4H-SiC, complex of a vanadium-for-Si substitution and a vacant C site, on the C h site and the Si h site, net spin polarization 2 μB in the +1 charge state and 1 μB in the 0 charge state by HISS + one-dimensional multiphonon theory with HSE06 coupling (remark: the spin is unsure; from an extrapolated curve; other routes probably dominate; such values missed their lab check badly, and real capture can be far faster) → electron capture cross section by direct multiphonon emission at room temperature for the defect in charge state +1 2.6e-21 cm²
Al2O3 on Al0.25Ga0.75N(0001), added F atom (bonded to 1 Al at 1.79 Å and 1 Ga at 1.92 Å with an angle of 164°; 0.6 Å into the Al0.25Ga0.75N from the interface at the Ga face (0001) of Al0.25Ga0.75N) at an N vacancy with added F (charge 0; 0.6 Å into the Al0.25Ga0.75N from the interface at the Ga face (0001) of Al0.25Ga0.75N) in a stack by HSE06 (remark: one small model of the interface; the glass has partly ordered) → IAO-derived net atomic charge q(F) in the ground state -0.47 e
amorphous In-Ga oxide (In:Ga = 1:2), In atom (bonded to 5 O at 2.06 to 2.16 Å), defect-free, quenched sample 8 by LAK on r2SCAN geometries (remark: such values missed their lab check, which had only other elements; a learned potential made the glass) → QCC C_Q for In-115 133 MHz
lone Co adatom on two epitaxial Ti monolayers strained to the in-plane lattice of the underlying Ta(110) by PBEsol (remark: not checked against measurements; functionals disagree on its spin; the added element's arrangement is assumed) → activation energy for adatom hopping along the easiest direction 0.302 eV, barrier for replacement of a surface-layer atom by the adatom (exchange process) 0.576 eV
clean Ru(0001), band of the symmetric Ru-C stretch of CH3 bonded to two Ru (one mode per cell) at the reacting site after the step AlMe3 → AlMe2* + Me*, in-plane cell area of 1.0 nm² by rev-vdW-DF2 (remark: not checked against measurements; the product may have lower forms) → per-cell infrared absorption intensity for light polarized normal to the surface 0.2 km/mol
a bilayer of GaSe-type GaInSe2 (Se-In-Ga-Se from the bottom) on ZrSe2 in AbC AbbA stacking, sites lettered from the bottom, anions in capitals, strained to a common lattice by HSE06 on r2SCAN+rVV10 geometries (remark: not checked against measurements) → calculated E_gap 1.3 eV
intermediate in the aqueous oxidation of the Si-Si bond of Si(OH)F-Si on an edge of a ten-atom cage cut from silicon and capped with H, as on a (100) face (a cluster model of silicon) by ClO⁻, 3 further explicit waters, etchant at 1 mol/L, multistep oxidation; at this point: adduct by B3LYP-D4/C-PCM → r(Si–Si_leaving) 2.392 Å
a-InGaZnO4 (6.9 OH/nm²), band of the O-H stretch of OH bonded to Ga and In (one mode per cell) at the reacting site after the step O-H* + O-SiH2(NEt2)* → (O)2SiH2* + HNEt2 (earlier: SiH2(NEt2)2 binds at O-H and loses NEt2 as HNEt2), in-plane cell area of 1.2 nm² by PBEsol (remark: one small patch, and a learned potential made the glass; the product may have lower forms) → ⟨d⟩ of the stretching bonds 0.975 Å
amorphous In-Zn oxide (In:Zn = 2:1), In atom (bonded to 5 O; to 6 O without the defect; 2.31 Å from the defect) at an O vacancy (charge +2; the missing O was bonded to 3 In and 1 Zn; nearest metals In at 2.3 Å, In at 2.5 Å, In at 2.6 Å, In at 2.8 Å and Zn at 2.9 Å) by HSE06 on r2SCAN geometries (remark: such values missed their lab check, which had only other elements; a learned potential made the glass; includes a lasting rearrangement of the glass) → QCC C_Q for In-115 -158 MHz
Si2CN4 (Aea2), Sc-for-C substitution (Sc_C) by r2SCAN (remark: this charge state isn't settled) → Sc–N nearest-neighbour bond length for charge +3 2.09 Å, off-centre displacement of the Sc atom at charge +3 2.63 Å, Sc–N nearest-neighbour bond length for charge +2 2.07 Å, off-centre displacement of the Sc atom at charge +2 2.41 Å, Sc–N nearest-neighbour bond length for charge +1 2.03 Å, off-centre displacement of the Sc atom at charge +1 2.30 Å
In-Ga-Zn oxide (amorphous, 2:1:1 metal atomic ratio), O atom (neighbours Ga at 1.83 Å (which has 4 O), Zn at 1.90 Å (4 O), In at 2.11 Å (6 O)), no defects, quench #7, broadening = 1 eV, energy calibrated to expt. ZnO peak by r2SCAN with a full core hole (remark: not checked against measurements; a learned potential made the glass) → σ_peak (O K-edge absorption, 1st of 3 peaks) 0.82 Mb, cross section at the 2nd of 3 maxima in the O K-edge NEXAFS 0.88 Mb, photoabsorption cross-section σ at the 3rd of 3 O K-edge peaks 0.93 Mb
Al4Sb3As (P-43m), Na on Al's site, an ordered alloy by DD-RSH-CAM → free-to-bound emission linewidth at room temperature (electron capture in charge state -1) 0.27 eV